| Crystal | Symmetry | Case | Theory | Remark | γ_surf [J m-2] |
|---|---|---|---|---|---|
| tetragonal RuHf₂Ge₂ | P4/mbm, No. 127 | (100) surface, slab thickness = 9.6 Å | hybrid DFT (HSE06) | doubtful: it includes the strain energy of another functional's geometry | 2.14 |
| Cu5Ge | C2/m | (100) surface, 7.6 Å film | HSE12s | doubtful: it includes the strain energy of another functional's geometry | 1.26 |
| rhombohedral AlGa₃P₂Sb₂ | R3m, No. 160 | (11-20) surface, slab thickness = 8.2 Å | DFT-PBEsol | - | 0.55 |
| monoclinic Al₅As₂Sb₃ | Cm, No. 8 | (010) surface, slab thickness = 4.2 Å | DFT (r2SCAN) | - | 0.56 |
| monoclinic RhSbO₄ | P2₁/c, No. 14 | (010) surface, slab thickness = 4.6 Å | BLYP | doubtful: it includes the strain energy of another functional's geometry | 0.61 |
| CoPdNi2 | P4/mmm | (110) surface, 7.3 Å film | EAM (force field) | - | 1.76 |
| monoclinic AlPd₈Fe₂ | C2/m, No. 12 | (100) surface, slab thickness = 6.6 Å | GAM | doubtful: it includes the strain energy of another functional's geometry | 1.57 |
| tetragonal CuNiRu₂ | P4/mmm, No. 123 | (110) surface, slab thickness = 9.0 Å | hybrid DFT (HSE06) | doubtful: it includes the strain energy of another functional's geometry | 2.63 |